Calculated properties

ordered As₂Se₁.₅S₁.₅, 2D slab, -1% uniaxial strain along the shortest lattice vector by PET-OMAD-S (machine-learned potential) (remark: doubtful: it relaxed to a cell whose proportions differ from the given one's by over 8%) => E_strain 0.157 meV per atom, σ2D (uniaxial, tensile positive) -0.103 N/m
PtNi₆CuAl₈ (Pmmm, no. 47) by DFT-PBE (remark: doubtful: it includes the strain energy of another functional's geometry) => ΔHf -0.6 eV per atom
TaNb3Se8 (P2/m), -1.5% uniaxial strain along [100] by DFT-PBEsol => longest Nb bond length in the first coordination shell 2.598 angstrom
Ba₂ZrTiO₆ (Pmm2, no. 25), +1.5% strain along [001], no Poisson relaxation by DFT-PBEsol => theoretical lowest direct band-gap energy E_dir 2.736 eV
InOBr (Pmmn), +4.5% uniaxial strain along [010], other dimensions held by vdW-DF-cx (remark: without LO-TO splitting) => highest optical phonon frequency at Γ 525 cm⁻¹
ordered Sn₀.₂₅Si₀.₂₅Ge₀.₅ (C2/m, no. 12), (001)-plane biaxial strain: -2% by DFT-PBE => theoretical bandgap 0.0 eV
WAl (Cmmm, no. 65) by WC => mean atomic volume 15 Å³/atom
PI₃ (R3̄, no. 148), pressure: 2 GPa by DFT (LDA) => theoretical lowest direct band-gap energy E_dir 1.896 eV
CaFe₄Sb₁₂ (Im3̄, no. 204), constrained to the SrFe₄Sb₁₂ lattice by RPBE => maximum site-projected spin moment 0.676 μB
BaLaAlO₄ (I4mm, no. 107) by HSE06@PBE => theoretical lowest direct band-gap energy E_dir 4.718 eV
HgF₂ (P4₂/mnm, no. 136) by GW (G₀W₀@PBE) => theoretical lowest direct band-gap energy E_dir 3.530 eV
Zr₅Mn₅Si₆ (P31m, no. 157) by MACE-MPA-0 (machine-learned potential) => ΔHf -0.5 eV per atom
C₃Si₂ (R3m, no. 160), +1.5% (0001) biaxial strain, out-of-plane dimension fixed by DFT (r2SCAN) => orientationally averaged effective hole mass (harmonic average) 0.591 mₑ
MnFeSe2 (P-4m2) by r2SCAN+rVV10 (remark: doubtful) => mean atomic volume 19 Å³/atom
ordered AlSe₀.₅S₀.₅ (R3m, no. 160) by PBE+D3(BJ) => wavenumber of the lowest-lying optical phonon at the Brillouin zone centre (negative if imaginary) 73.41 cm⁻¹
TaPt3SSe7 (P3m1) by rev-vdW-DF2 => mean atomic volume 21 Å³/atom
Sn2GeTe3 (P-3m1), -1% biaxial strain in the (11-20) plane by DFT-PBEsol => cell length a 4.300 angstrom, lattice parameter c 10.74 angstrom, crystallographic density Dx 6.635 g/cm³, mean distance to the closest neighbouring atom 3.027 angstrom, minimum distance from Ge to its nearest neighbors 2.954 angstrom, longest Ge bond length in the first coordination shell 2.980 angstrom
HgZnSSe (R3m, no. 160) by rev-vdW-DF2 => mean atomic volume 25 Å³/atom
HfSeTe, sheet, +2% biaxial strain in its plane by DFT (r2SCAN) (remark: doubtful) => conduction band minimum below the vacuum level 4.6 eV
Pb₂ZrTiO₆ (P4/mmm, no. 123), pressure: 3 GPa by DFT-PBEsol => orientationally averaged effective hole mass (harmonic average) 0.421 mₑ
KSbO₃ (Fd3̄m, no. 227) by DFT-PBEsol => theoretical lowest direct band-gap energy E_dir 1.810 eV
PtNi3Si4 (R3), -4.5% biaxial strain in the (0001) plane by DFT-PBE => mean atomic volume 12 Å³/atom
BaPdZnAs₂ (C2/m, no. 12), +2.4% (001) biaxial strain, out-of-plane dimension fixed by PET-OMAD-S (machine-learned potential) => E_strain 10.11 meV per atom, avg. in-plane stress (+ = tension) 2.949 GPa
Mn₂Fe₃Ni₅ (P2/m, no. 10), +3% (001) biaxial strain, out-of-plane dimension fixed by DFT-PBE => magnetic moment per atom 1.9 μB/atom
FePd3Cu3Al (P-4m2), +1.6% biaxial strain in the (001) plane by DFT-PBEsol => mean atomic volume 13 Å³/atom
ordered Zr₀.₅Ti₀.₅N (P6̄m2, no. 187), (0001)-plane biaxial strain: +0.75% by PET-OMAD-S (machine-learned potential) => E_strain 2.019 meV per atom, avg. in-plane stress (+ = tension) 4.047 GPa
L10 NiFe (P4/mmm, no. 123), ε_[001] = +2%, uniaxial by MACE-MPA-0 (machine-learned potential) => E_strain 3.196 meV per atom, tension-positive uniaxial stress 4.526 GPa
SrPbTi2O6 (Pmm2) by DFT-PBEsol (remark: doubtful) => electron band mass 0.66 mₑ
VOBr, 2D slab by DFT-PBEsol (remark: doubtful) => maximum site-projected spin moment 1.477 μB
MgCdZn2O4 (Amm2), +2% uniaxial strain along [100], other dimensions held by DFT-PBEsol => E_strain 3.156 meV per atom, tension-positive uniaxial stress 3.843 GPa
ordered Ta₀.₅Nb₀.₅P (Pmm2, no. 25) by DFT-PBE => ΔHf -1.0 eV per atom
4H-SiC, (0001)-plane biaxial strain: +0.75% by DFT (LDA) => E_strain 2.023 meV per atom, avg. in-plane stress (+ = tension) 4.522 GPa